clean Cu(110) surface with adsorbed ethanol, intact molecule, surface coverage 0.93 nm^-2 / r2SCAN+rVV10 / shortest O(adsorbate)-Cu(surface) bond length 2.08 Å / largest change in carbon-oxygen bond length on adsorption 0.024 Å / largest change in oxygen-hydrogen bond length on adsorption 0.011 Å